{"formula": "C14H20Cl2N2Na2O7S2", "sg": "C2", "xc": "r2SCAN+rVV10", "theoretical E_g [eV]": 3.72}
{"formula": "Nb5GaSi2", "sg": "I4/mcm", "xc": "r²SCAN", "ε_2^inter(0.5 eV)": 70, "ε_2^inter(0.75 eV)": 50, "ε_2^inter(1 eV)": 44, "ε_2^inter(1.25 eV)": 34, "ε_2^inter(1.5 eV)": 26, "ε_2^inter(2 eV)": 21}
{"formula": "Ni₂CoSe₄", "sg": "Cm, No. 8", "xc": "r²SCAN", "heat of formation [eV/atom]": -0.32}
{"formula": "FeSc₂VO₆", "sg": "P1, No. 1", "xc": "r2SCAN+U", "K/μ": 2.49, "longitudinal speed of sound [km s⁻¹]": 7.79, "shear sound velocity [km s⁻¹]": 3.99, "average acoustic velocity [km s⁻¹]": 4.47, "Debye temperature [K]": 598, "minimum lattice thermal conductivity [W/m·K]": 1.8}